First-principles data

In5AlP5Sb (P3m1), Ge substituting for P (site 2 of 5), 1 in 15
functional: r2SCAN+D3(BJ)
remark: doubtful: the moment doesn't fit the electron count, so bands are partly filled on this k-mesh
net magnetic moment of the simulation cell (spin only): 0.556 μB
maximum local spin moment: 0.046 μB